First-principles data

ZnSnSbP in Cc
functional: the RPA on a reaction (on r²SCAN's orbitals)
RPA reaction energy for release of solid Zn: 0.16 eV per Zn atom

Ba2ZnP2 in Ibam
functional: the RPA on a reaction (on r²SCAN's orbitals)
RPA reaction energy for release of solid Zn: 0.68 eV per Zn atom

Rh3Zn5 in Cmmm
functional: the RPA on a reaction (on r²SCAN's orbitals)
RPA reaction energy for release of solid Zn: 0.28 eV per Zn atom